{"formula": "gaseous Cr(CO)4(NMe3)⁻", "case": "doublet, anion of: tetracarbonyl(trimethylamine)chromium", "xc": "ωB97X-D3(BJ)", "net atomic charge of chromium in the Hirshfeld scheme [e]": 0.14, "lowest net charge of one carbonyl ligand from Hirshfeld population analysis [e]": -0.33, "most positive Hirshfeld charge on a single CO ligand [e]": -0.30, "Hirshfeld group charge on the Me3N ligand [e]": 0.10, "Hirshfeld atomic spin population of chromium": 0.49, "min. Hirshfeld spin on one CO ligand": -0.01}
{"formula": "gaseous Cr(CO)4(OH2)", "case": "name: aquatetracarbonylchromium", "xc": "ωB97X-D3(BJ)", "net atomic charge of chromium in the Hirshfeld scheme [e]": 0.27, "lowest net charge of one carbonyl ligand from Hirshfeld population analysis [e]": -0.15, "most positive Hirshfeld charge on a single CO ligand [e]": -0.10, "Hirshfeld group charge of the coordinated H₂O [e]": 0.24}